DFT results

With DD-r2SCANH with spin-orbit coupling, we obtain for CuPO4 (C2/c) an excess of the least direct gap over the band gap by DD-r2SCANH of 0.00 eV.
With strained cells' stresses (r2SCAN), we obtain for AcAs (Fm-3m) a longitudinal modulus, as AMSET was given it of 118 GPa.
Calculations on Ag2ZnSnS4 (I-42m) with AMSET (on HSE06's bands) yield a mobility of electrons in the photodiode of 328.6 cm²/(V s) and a mobility of holes in the photodiode of 31.3 cm²/(V s).
Calculations on the (10-10) surface of Hg5TeS4 (P3m1) with r2SCAN+rVV10 yield a surface energy of 0.3 J/m2.